Simulation summary

| Compound | Case | Theory | Remark | EB(Hf 4f7/2) − EB(substrate Hf 4f7/2) [eV] |
|---|---|---|---|---|
| aminated (001) surface of monoclinic HfO2 with 3.8 bridging NH2 and 3.8 bridging OH groups per nm² | surface Hf atom (bonded to 5 O and N, and to O of the adsorbate; 1.2 Å below the adsorbate-free surface's top heavy atom) beside reacted H2O (split into OH (on Hf) and H (on N)), areal coverage of 0.95 per square nanometer | PBEsol ΔSCF on r2SCAN+rVV10 geometries | its lab check passed, but had no case like this; the surface is metastable, as it has a lower form; other products may be lower; less sure for a transition metal in a compound | -0.03 |